A Ru-on-Ti substitution in tetragonal perovskite BaTiO₃ was studied in r2SCAN (remark: the perfect host is probably unstable at 0 K), where its distance from the Ru atom to its nearest neighbour, O (charge +4) equals 1.86 Å, its displacement of the Ru atom from the lattice site (charge +4) equals 0.12 Å, its distance from the Ru atom to its nearest neighbour, O (charge +3) equals 1.86 Å, its displacement of the Ru atom from the lattice site (charge +3) equals 0.13 Å, its distance from the Ru atom to its nearest neighbour, O (charge +2) equals 1.90 Å and its displacement of the Ru atom from the lattice site (charge +2) equals 0.11 Å.
A Ru-on-Al substitution in rhombohedral LaAlO₃ in R3̄c, #167 was studied in DD-RSH-CAM, where its distance from the Ru atom to its nearest neighbour, O (charge +3) equals 1.90 Å, its displacement of the Ru atom from the lattice site (charge +3) equals 0.00 Å, its distance from the Ru atom to its nearest neighbour, O (charge +2) equals 1.90 Å, its displacement of the Ru atom from the lattice site (charge +2) equals 0.00 Å, its distance from the Ru atom to its nearest neighbour, O (charge +1) equals 1.91 Å and its displacement of the Ru atom from the lattice site (charge +1) equals 0.00 Å.
A Ru-on-Ti substitution in lead zirconium titanium oxide (Pb₂ZrTiO₆) in R3m, #160 was studied in HSE06, where its distance from the Ru atom to its nearest neighbour, O (charge +3) equals 1.77 Å, its displacement of the Ru atom from the lattice site (charge +3) equals 0.14 Å, its distance from the Ru atom to its nearest neighbour, O (charge +2) equals 1.82 Å, its displacement of the Ru atom from the lattice site (charge +2) equals 0.11 Å, its distance from the Ru atom to its nearest neighbour, O (charge +1) equals 1.90 Å and its displacement of the Ru atom from the lattice site (charge +1) equals 0.11 Å.
A Ru-on-Hf substitution in tetragonal HfO₂ was studied in r2SCAN (remark: this charge state isn't settled), where its distance from the Ru atom to its nearest neighbour, O (charge +4) equals 1.79 Å, its displacement of the Ru atom from the lattice site (charge +4) equals 0.46 Å, its distance from the Ru atom to its nearest neighbour, O (charge +3) equals 1.81 Å, its displacement of the Ru atom from the lattice site (charge +3) equals 0.39 Å, its distance from the Ru atom to its nearest neighbour, O (charge +1) equals 1.92 Å and its displacement of the Ru atom from the lattice site (charge +1) equals 0.44 Å.
Within DD-RSH-CAM, a Ru-on-Li substitution in ferroelectric LiTaO₃ in R3c, #161 is found to have a distance from the Ru atom to its nearest neighbour, O (charge -1) of 2.08 Å and a displacement of the Ru atom from the lattice site (charge -1) of 0.41 Å.
A Ru-on-Nb substitution in rhombohedral LiNbO₃ in R3c, #161 was studied in HSE06, where its distance from the Ru atom to its nearest neighbour, O (charge -3) equals 2.04 Å and its displacement of the Ru atom from the lattice site (charge -3) equals 0.20 Å.
Within DD-RSH-CAM, Ru in an interstitial position in sapphire (Al₂O₃) (remark: this charge state isn't settled) is found to have a distance from the Ru atom to its nearest neighbour, O (charge -2) of 2.01 Å and a distance from the Ru atom to its nearest neighbour, O (charge -4) of 2.15 Å.
Within r2SCAN, Ru in an interstitial position in rutile SnO₂ in P4₂/mnm, #136 is found to have a distance from the Ru atom to its nearest neighbour, O (charge +4) of 1.96 Å, a distance from the Ru atom to its nearest neighbour, O (charge +3) of 2.03 Å and a distance from the Ru atom to its nearest neighbour, O (charge +2) of 2.05 Å.
Within HSE06, Ru on Zr's site in monoclinic ZrO2 in P21/c is found to have a distance from the Ru atom to its nearest neighbour, O (charge -4) of 2.04 Å and a displacement of the Ru atom from the lattice site (charge -4) of 0.54 Å.
A Ru-on-Sr substitution in cubic perovskite SrTiO₃ was studied in HSE06, where its distance from the Ru atom to its nearest neighbour, O (charge 0) equals 1.98 Å, its displacement of the Ru atom from the lattice site (charge 0) equals 1.11 Å, its distance from the Ru atom to its nearest neighbour, O (charge -1) equals 2.03 Å, its displacement of the Ru atom from the lattice site (charge -1) equals 1.56 Å, its distance from the Ru atom to its nearest neighbour, O (charge -2) equals 2.09 Å and its displacement of the Ru atom from the lattice site (charge -2) equals 1.64 Å.
A Ru-on-Te substitution in alpha-TeO₂ was studied in HSE06 (remark: this charge state isn't settled), where its distance from the Ru atom to its nearest neighbour, O (charge +4) equals 1.66 Å, its displacement of the Ru atom from the lattice site (charge +4) equals 0.12 Å, its distance from the Ru atom to its nearest neighbour, O (charge +3) equals 1.69 Å, its displacement of the Ru atom from the lattice site (charge +3) equals 0.37 Å, its distance from the Ru atom to its nearest neighbour, O (charge +1) equals 1.75 Å and its displacement of the Ru atom from the lattice site (charge +1) equals 0.27 Å.
Ru on Ti's site in rutile TiO2 in P42/mnm was studied in DD-RSH-CAM, where its distance from the Ru atom to its nearest neighbour, O (charge 0) equals 1.95 Å, its displacement of the Ru atom from the lattice site (charge 0) equals 0.00 Å, its distance from the Ru atom to its nearest neighbour, O (charge -1) equals 2.01 Å, its displacement of the Ru atom from the lattice site (charge -1) equals 0.00 Å, its distance from the Ru atom to its nearest neighbour, O (charge -2) equals 2.06 Å and its displacement of the Ru atom from the lattice site (charge -2) equals 0.00 Å.